## amorphous HfO2 on an amorphous In3GaZn2O8 substrate, O atom (bonded to 1 H at 0.97 Å and 2 Hf at 2.18 to 2.25 Å; bonded to the added H; 1.2 Å into the amorphous HfO2 from the interface) at an O vacancy with added H (charge +3; 0.3 Å into the amorphous HfO2 from the interface) in a stack
PBEsol ΔSCF on HSE06 geometries results
remark: atoms' shifts narrowly missed their lab check; one small model of the interface; includes a wider rearrangement of the stack; atoms move off their sites; the passivant doesn't stay bonded at the defect; includes this model's interface dipole
core-level O 1s binding-energy shift (relative to the mean line inside the amorphous In3GaZn2O8 without the defect): 1.46 eV
initial-state part of the O 1s shift (relative to the mean line inside the amorphous In3GaZn2O8 without the defect): 0.71 eV
final-state (screening) part of the O 1s shift (relative to the mean line inside the amorphous In3GaZn2O8 without the defect): 0.75 eV

## α-germanium, silver substitutional, spin state with total moment 0 μB for defect charge +1 and 1 μB for defect charge 0
HISS results
remark: the spin is unsure
mass-weighted displacement ΔQ between the charge states (+1/0): 3.78 amu^½ Å
largest displacement of an atom between the charge states (+1/0): 0.14 Å